DFT results

When a native Si interstitial in 4H-silicon carbide (4H polytype, charge 0, on the Si site with 4 C at 1.89 to 1.90 Å, atom: Si with 3 C at 1.78 to 1.97 Å and 4 Si at 2.15 to 2.40 Å, part of the defect) is calculated with r2SCAN ΔSCF (remark: such values missed their lab check; the frozen core may make Si's shifts 10 to 20% too large), the core-level Si 2p binding-energy shift (relative to the mean over Si's sites in the perfect crystal) is -0.96 eV, the initial-state part of the Si 2p shift (relative to the mean over Si's sites in the perfect crystal) is -0.58 eV and the final-state (screening) part of the Si 2p shift (relative to the mean over Si's sites in the perfect crystal) is -0.38 eV.